{"compound": "a-SiO2 surface at a coverage of 4.1 F nm⁻²", "system": "etch step (*O)SiF3 + *Si-F → *O-*Si + SiF4(g), where the two that stay were already bonded before the step (SiF4 leaving, with a neighbour's F; once the site has reacted with 1 HF), at the Si atom initially coordinated to three F at 1.56, 1.57 and 1.57 Å and one O at 1.61 Å, breaking the 1.61 Å bond, 1.45 nm² supercell", "method": "r²SCAN+rVV10", "remark": "one patch of a glass that a learned potential made; one site of one small amorphous model; the surface is metastable, as it has a lower form", "change in the cell's outward dipole (after the step, with any gaseous product gone, from the surface before the step) [e Å]": 0.16}
{"compound": "hydroxylated α-Al2O3(0001), with 15.3 bridging OH per nm²", "system": "reaction O-H* + Si(OMe)4 → O-Si(OMe)3* + MeOH (first ligand exchange), 1.37 nm² cell", "method": "r²SCAN+rVV10", "change in the cell's outward dipole (after the step, with any gaseous product gone, from the surface before the step) [e Å]": 0.19}